## freestanding Hf0.5Zr0.5O2 membrane with (010) faces and 6 cation layers, derived from the polar oIII polymorph (Pca2_1), polar axis c, Hf and Zr in alternate planes, 2×1 cell, bare, doped with 1 Si for Hf per 53 Å² cell, dopants in the second cation layer
r2SCAN+rVV10 results
remark: not checked against measurements
Si substitution energy referenced to α-cristobalite (taken up) and monoclinic HfO2 (given off): -0.124 eV per Si
change in the vacuum level difference across the slab relative to the undoped slab (surface closer to the dopants minus surface farther away): 0.13 eV

## isolated slab with 6 metal-atom layers built from bulk P21/c HfO2 in the (-111) orientation, with 2 H2O taken up on each face, doped with 1 Si for Hf per 44 Å² cell, dopants in the middle layers
one-shot HSE06 on r2SCAN+rVV10 orbitals and geometries results
remark: not checked against measurements
Si substitution energy referenced to α-cristobalite (taken up) and monoclinic HfO2 (given off): 2.365 eV per Si